formula  space group  case  functional  remark  result
Al<sub>5</sub>V<sub>4</sub>  I4/mmm  W<sub>V</sub>, 1 of 12 replaced  BEEF-vdW  -  average DOS within approximately ±0.4 eV of the Fermi level 0.744 states/eV per atom
Ga<sub>2</sub>ZnZr  P4/mmm  neutral V<sub>Zn</sub>, supercell of 32 atoms  r²SCAN  -  average DOS within approximately ±0.4 eV of the Fermi level 0.251 states/eV per atom
Ga<sub>5</sub>PdSc<sub>3</sub>  P31m  neutral V<sub>Sc</sub>, supercell of 27 atoms  r²SCAN+D3(BJ)-ATM  -  average DOS within approximately ±0.4 eV of the Fermi level 0.332 states/eV per atom
Sn<sub>2</sub>AuNi<sub>2</sub>  P3m1  -  PBEsol  -  average DOS within approximately ±0.4 eV of the Fermi level 0.395 states/eV per atom
AlZn<sub>4</sub>Cu<sub>3</sub>Y<sub>2</sub>  P-4m2  -  SOGGA  -  average DOS within approximately ±0.4 eV of the Fermi level 0.550 states/eV per atom
TiVO3  P1  Pt substituting for Ti (site 3 of 4), 1 in 8  WC  not the ground state  average DOS within approximately ±0.4 eV of the Fermi level 0.530 states/eV per atom; spin polarisation of the electronic states near the Fermi level 43.63 %; total spin moment m<sub>s</sub> of the cell 17.11 μB; highest spin magnetic moment among all atomic sites 2.067 μB
L12 AgPt<sub>3</sub>  Pm-3m  Rh<sub>Ag</sub>, 1 of 8 replaced  r²SCAN  -  average DOS within approximately ±0.4 eV of the Fermi level 0.930 states/eV per atom
CoFe<sub>3</sub>Mn<sub>6</sub>Ge<sub>6</sub>  P312  -  r²SCAN  -  average DOS within approximately ±0.4 eV of the Fermi level 0.516 states/eV per atom; spin polarisation of the electronic states near the Fermi level -39.06 %; highest spin magnetic moment among all atomic sites 3.380 μB
MAX-phase GaTa<sub>2</sub>C  -  Ge<sub>C</sub>, 1 of 8 replaced  mBEEF  -  average DOS within approximately ±0.4 eV of the Fermi level 0.396 states/eV per atom
B<sub>6</sub>C  R-3m  Ga<sub>C</sub>, 1 of 8 replaced  PBEsol  -  average DOS within approximately ±0.4 eV of the Fermi level 0.080 states/eV per atom
YMg<sub>2</sub>  I4<sub>1</sub>/amd  -  mBEEF  -  average DOS within approximately ±0.4 eV of the Fermi level 0.836 states/eV per atom
TaZr<sub>5</sub>Hf<sub>2</sub>N<sub>8</sub>  P1  O<sub>N</sub> (site 8 of 8), 1 of 16 replaced  r²SCAN+D3(BJ)-ATM  -  average DOS within approximately ±0.4 eV of the Fermi level 0.273 states/eV per atom
CoLuH<sub>3</sub>  Cmcm  neutral V<sub>Co</sub>, supercell of 30 atoms  PBEsol  -  average DOS within approximately ±0.4 eV of the Fermi level 0.271 states/eV per atom; spin polarisation of the electronic states near the Fermi level 2.56 %; total spin moment m<sub>s</sub> of the cell 0.810 μB; highest spin magnetic moment among all atomic sites 0.317 μB
MgPt5Pd2  C2/m  Ag substituting for Pd, 1 in 8  HSE06  -  average DOS within approximately ±0.4 eV of the Fermi level 0.633 states/eV per atom
RhCs<sub>2</sub>Br<sub>5</sub>  P4/mmm  -  optB88-vdW  -  average DOS within approximately ±0.4 eV of the Fermi level 0.988 states/eV per atom
Nb2TiGe2  P4/mbm  -  PBEsol  -  average DOS within approximately ±0.4 eV of the Fermi level 0.427 states/eV per atom
Zr<sub>3</sub>N<sub>2</sub>S  P6<sub>3</sub>/mmc  -  HSE06  -  average DOS within approximately ±0.4 eV of the Fermi level 0.217 states/eV per atom
TaNi2Al3  P4/mmm  -  PBEsol  -  average DOS within approximately ±0.4 eV of the Fermi level 0.401 states/eV per atom
InCu<sub>4</sub>Sc  F-43m  Ag<sub>Cu</sub>, 1 of 16 replaced  optPBE-vdW  -  average DOS within approximately ±0.4 eV of the Fermi level 0.247 states/eV per atom
PbAlLaGe  P3m1  -  PBEsol  -  average DOS within approximately ±0.4 eV of the Fermi level 0.483 states/eV per atom; Γ-point frequency of the computational cell's topmost phonon branch 281.2 1/cm; mixing enthalpy with respect to P-3m1 LaAlGe<sub>2</sub> and P-3m1 LaAlPb<sub>2</sub> 55.77 meV atom⁻¹
BiSn<sub>3</sub>Cu<sub>4</sub>Ni<sub>6</sub>  Cm  Sb<sub>Sn</sub> (8-fold site), 1 of 9 replaced  r²SCAN+SOC  doubtful: the cells may differ in a second way, such as a distortion that only some of them made, so their differences needn't come from the stated change  average DOS within approximately ±0.4 eV of the Fermi level 0.539 states/eV per atom
BiZnCoLa<sub>2</sub>  P4/mmm  Mg<sub>Zn</sub>, 1 of 6 replaced  optB88-vdW  -  average DOS within approximately ±0.4 eV of the Fermi level 0.440 states/eV per atom
Pt<sub>2</sub>Si  P31m  Au<sub>Pt</sub> (11-fold site), 1 of 18 replaced  AM05  -  average DOS within approximately ±0.4 eV of the Fermi level 0.141 states/eV per atom
TiHf<sub>4</sub>CN<sub>4</sub>  I4/m  neutral Ti<sub>Hf</sub>, supercell of 30 atoms  r²SCAN  -  average DOS within approximately ±0.4 eV of the Fermi level 0.331 states/eV per atom